Calculated properties

[r²SCAN+rVV10] GaF3(01-12) (5-fold-coordinated site), top Ga atom (originally bonded to 5 F) carrying 2 I (the surface has 2 F fewer), 2.01 nm² cell (remark: a state may be metastable): Bader partial charge on the gallium atom = 1.93 e, total Bader charge on the ligands = -0.55 e, outward relaxation of the Ga atom = 0.28 Å, smallest bond length linking the gallium atom to the surface = 1.87 Å, number of bonds anchoring the gallium atom to the surface that remain = 4
[r²SCAN+rVV10] isolated slab with 8 metal-atom layers built from bulk ferroelectric Pca21 HfO2 in the (110) orientation, polar axis c, with 3 × (O replaced by NH) on each face per 36 Å² cell (remark: not checked against measurements): ratio of mid-film to bulk polar displacement along the bulk polar direction = 83 %, absolute in-plane polar displacement of the cations with respect to the anions at mid-film = 0.239 Å, magnitude of the cation off-centring relative to the anions, perpendicular to the surface, at the centre of the film = 0.000 Å